Q: What does r²SCAN+rVV10 give for monoclinic AgBiBr4 [P2/m]?
A: The calculated energy band gap is 1.67 eV.

Q: What does r²SCAN give for the (110) face of orthorhombic N2Na2Si [Ibam]?
A: The surface energy is 0.68 J m-2.

Q: What does r²SCAN give for orthorhombic Dy3Ni4Sn4 [Immm] (remark: 4f moments left out)?
A: The magnetization M is 0.00 Bohr magnetons per atom.

Task: estimate the a search for surface states (r²SCAN) result for CaZn2As2 [P-3m1] (remark: may differ on a face or cut of like energy).
Answer: semilocal-DFT surface bandgap 0.83 eV